[DD-r2SCAN] sinoite (disilicon dinitride oxide), hydrogen–hydrogen defect pair (H(i)–H(i)), charge-state-specific ground-state geometry (remark: not checked against measurements): lowest principal elastic dipole moment at charge 0 (positive sign: defect expands the lattice) = 3.8 eV, intermediate principal elastic dipole component, charge 0 (sign convention: positive = expansive) = 4.2 eV, maximum eigenvalue of the elastic dipole tensor P_ij for q = 0 (positive = expansive) = 6.8 eV
[transition-state theory on rev-vdW-DF2//r2SCAN+rVV10] bare TiN(100), reaction RuCp2 → C10H9Ru* + H* (by C-H scission, with the H going to the surface's N; RuCp2 = bis(cyclopentadienyl)ruthenium) at a full inhibitor layer of butanal (bound by butanal → C4H7O* + ½ H2; 5.6 per nm²), 1.78 nm² cell, gas at 10 Pa (remark: not checked against measurements; a spectator ligand has slipped on or left its metal; an unconfirmed saddle; its electronic state is in doubt; the inhibitors move aside, over an unknown barrier; the product can fall back, so it assumes a further step that takes 1 s; with estimated vibrations): log10(r_net / s⁻¹) per site at 150 °C, competing reactions neglected = -48.2, log10(r_net / s⁻¹) per site at 250 °C, competing reactions neglected = -41.3, log10(r_net / s⁻¹) per site at 350 °C, competing reactions neglected = -36.6
[transition-state theory on r2SCAN+rVV10] pristine W(110), reaction SiH(NMe2)3 → Si(NMe2)3* + H* (SiH(NMe2)3 = tris(dimethylamino)silane) at a full inhibitor layer of butanethiol (bound by BuSH → C4H9* + S* + ½ H2; 2.7 per nm²), at a gas pressure of 10 Pa, in a 1.48 nm² simulation cell (remark: not checked against measurements; with estimated vibrations): log10(r_net / s⁻¹) per site at 150 °C, competing reactions neglected = -15.1, log10(r_net / s⁻¹) per site at 250 °C, competing reactions neglected = -13.0, log10(r_net / s⁻¹) per site at 350 °C, competing reactions neglected = -11.5
[GGA-PBEsol] 6-atom Zn cluster on the bare AlN(10-10) surface, without surface reaction (remark: the same calculation in r2SCAN+rVV10 missed its lab check; a larger cell may hold a lower, longer shape): energy of the heaped or upright form less the flat-lying form = 0.06 eV